First-principles data

Crystal	Space group	Case	Functional	Calculated band gap [eV]
S$_5$Sc$_6$	C2/m, monoclinic	(110) facet, 5.2 Å film	HISS	0.00